DFT results

rev-vdW-DF2//r²SCAN+rVV10 run on a-Al₂O₃ (7.2 OH/nm²), reaction O-H* + WF6 → O-WF5* + HF at a full inhibitor layer of bis(dimethylamino)dimethylsilane (bound by SiMe2(NMe2)2 + H* → SiC4H12N* + C2H7N; 1.8 per nm²), 1.11 nm² cell (remark: not checked against measurements; one patch of a glass that a learned potential made; the slab has a lower form; the top may be a constrained point on the way into the layer) finished: transition-state energy relative to the separated reactants = 0.27 eV, ΔETS, inhibited minus uninhibited surface, each at its best site = 0.74 eV
r²SCAN+rVV10 run on bare Cu(111) surface, reaction Ru(EtCp)2 → C14H17Ru* + H* (by C-H scission; Ru(EtCp)2 = bis(ethylcyclopentadienyl)ruthenium) at a full inhibitor layer of diethyl sulfide (bound by Et2S → C4H9S* + ½ H2; 2.7 per nm²), 1.48 nm² cell (remark: not checked against measurements; an unconfirmed saddle; the inhibitors move aside, over an unknown barrier) finished: transition-state energy relative to the separated reactants = 1.08 eV, Ea from the adsorbed state = 1.73 eV, ΔETS, inhibited minus uninhibited surface, each at its best site = 1.12 eV